γ''-NbNi$_3$ (I4/mmm, No. 139), (112) surface
functional: PET-MAD
adsorption energy of whole H2O by a learned potential, which relaxed the structures: -0.80 eV

MgNiIr$_5$CdB$_2$ (P2/m, No. 10), (100) surface
functional: PET-MAD
adsorption energy of whole H2O by a learned potential, which relaxed the structures: -0.90 eV

Mo$_3$Si$_4$ (I4/mmm, No. 139), (110) surface
functional: PET-MAD
adsorption energy of whole H2O by a learned potential, which relaxed the structures: -0.97 eV

Sc$_5$Hf$_6$N$_{12}$ (P-3m1, No. 164), (0001) surface
functional: PET-MAD
adsorption energy of whole H2O by a learned potential, which relaxed the structures: -0.45 eV

Co$_4$Ni$_3$Pt$_8$ (I4/mmm, No. 139), (1015) surface
functional: PET-MAD
adsorption energy of whole H2O by a learned potential, which relaxed the structures: -0.69 eV